First-principles data

formula, symmetry, system, method, remark, result, expt.
Pt2Rh, "I4/mmm, no. 139", "neutral rhodium-site vacancy, 27-atom simulation cell, Pt-rich chemical potentials", PET-OMAD-S (machine-learned potential), -, formation energy 1.12 eV, -
Mo3Nb2Ta, "Pmma, no. 51", -, SevenNet-0 (machine-learned potential), -, ΔHf -0.17 eV atom⁻¹, -
NiTi2ZrSi4, "Pm, no. 6", "substitutional tungsten on the zirconium site, site fraction 1/4", PBEsol, -, ΔE_sub 1.59 eV, -
rutile-type CrO2, -, -, r2SCAN, -, lattice constant a 4.418 Å; unit-cell edge length c 2.919 Å; volumetric mass density 4.896 g/cc; mean distance to the closest neighbouring atom 1.892 Å; closest atom–atom distance 1.892 Å, "a = 4.421 Å (rutile), density = 4.89 g/cm³ (rutile, X-ray density)"
CaB2GeO6, "R-3, no. 148", "substitutional chromium on the germanium site, site fraction 1/4", optB86b-vdW, -, net spin magnetic moment per cell 2 Bohr magnetons; maximum spin magnetic moment on a single atom 1.923 Bohr magnetons, -
Ti4C2SbP, "P-6m2, no. 187", "neutral antisite antimony on the phosphorus sublattice, 32-atom supercell, elemental reference states", HSE06, doubtful: it includes the strain energy of another functional's geometry, formation energy 2.27 eV, -
W5Ta4, "I4/mmm, no. 139", "substitutional vanadium on the tungsten site (next to 8 W), site fraction 1/15", r2SCAN, -, ΔE_sub 0.25 eV, -
Au3Y2La3, -, "(001)-oriented slab, slab thickness of about 11 Å, indexed in the ordered cell, Y atoms nearest the surface replaced with Sc", r2SCAN, -, vacuum work function 2.99 eV, -
In5PtBa, "P4/mmm, no. 123", -, r2SCAN+SOC, -, average DOS within approximately ±0.4 eV of the Fermi level 0.342 states/eV per atom, -
ZrNi2Ge2(100) slab, "P4/nmm, no. 129", d_slab = 5.7 Å, HSE06, -, vacuum work function 4.26 eV, -
Al5Co6Ge(010) slab, "Cmmm, no. 65", d_slab = 6.0 Å, PBEsol, -, vacuum work function 4.94 eV, -
anticotunnite Li2O(001) slab, -, d_slab = 11.7 Å, EV93, -, VBM depth below vacuum 3.43 eV, -
ScHf2Si2, P4/mbm, -, HSE06, -, average DOS within approximately ±0.2 eV of the Fermi level 0.662 states/eV per atom, -
SnPb4SeTe4(110) slab, "I4mm, no. 107", d_slab = 12.7 Å, r2SCAN+SOC, doubtful: it includes the strain energy of another functional's geometry, surface energy γ 0.12 J/m^2, -
LiSrP, Pnma, -, PBEsol, -, conduction-band effective mass 0.48 mₑ, -
Mo3Ti, "Cmmm, no. 65", "neutral antisite titanium on the molybdenum sublattice (next to 6 Mo and 2 Ti), supercell of 36 atoms", r2SCAN, "doubtful: the average over energy may be far from the value at the Fermi level itself, and can even change the other way", average DOS within approximately ±0.4 eV of the Fermi level 0.848 states/eV per atom, -
InCrO2, R-3m, -, vdW-DF2, "doubtful: the moment doesn't fit the electron count, so bands are partly filled on this k-mesh", computed E_gap (HOMO-LUMO) 0.000 eV, -
W2B, "I4/mcm, no. 140", -, OFR2, -, average DOS within approximately ±0.4 eV of the Fermi level 0.538 states/eV per atom, -
SnZn2Sb2, I4cm, "(100) surface, 8.3 Å film", BLYP, -, computed bandgap energy 0.00 eV, -
FeNb8(001) slab, "Fmmm, no. 69", d_slab = 13.6 Å, HSEsol, -, computed bandgap energy 0.00 eV, -
Pt3Ni5, C2/m, "Fe substituting for Ni (next to 9 Ni and 3 Pt), 1 in 15", LDA, doubtful: it includes the strain energy of another functional's geometry, ΔE_sub -0.49 eV, -
LaB2C, R-3m, "Y substituting for La (3-fold site), 1 in 6", r2SCAN, -, average DOS within approximately ±0.4 eV of the Fermi level 0.262 states/eV per atom, -
Hf4ZrCo5, P4/mmm, -, r2SCAN, -, maximum spin magnetic moment on a single atom 1.443 Bohr magnetons, -
LaCo2GeN, Cmcm, -, PBEsol, -, V/N 14.1 Å3/atom, -
Cu2Ca3O4Br2, "I4/mmm, no. 139", -, HSE12s, -, computed bandgap energy 0.00 eV, -
Si2GeO6, "C2, no. 5", -, r2SCAN, doubtful: two programs disagree under PBEsol, ν_VRH 0.158, -
SnCu2MgTe4, "I-42m, no. 121", "substitutional lead on the tin site, site fraction 1/4", HSE06, doubtful: it includes the strain energy of another functional's geometry, ΔE_sub 0.53 eV, -
ZnRu6V5(010) slab, "Cmmm, no. 65", d_slab = 6.3 Å, HISS, -, average DOS within approximately ±0.2 eV of the Fermi level 0.672 states/eV per atom, -
NiIrO4, -, "(010)-oriented slab, thickness ≈ 12 Å, indexed as {110} in the underlying tetragonal cell, S substituted for the outermost O", HSE06, -, total magnetic moment per atom 0.26 μB/atom, -
BaPtGaPbGe, Aem2, -, PET-OMAD-S (machine-learned potential), -, Debye temperature (elastic) 199.9 K, -
Sn2CaK2S4, "C2/m, no. 12", "neutral calcium interstitial, supercell of 27 atoms", HSE06, -, computed largest spacing between adjacent energy levels near the Fermi level 1.626 eV; computed E_gap (HOMO-LUMO) 1.626 eV, -
Y8GeAs4S3, "R-3m, no. 166", "substitutional tin on the arsenic site (site 2 of 2), site fraction 1/8", PET-OMat-S (machine-learned potential), -, ΔE_sub 2.27 eV, -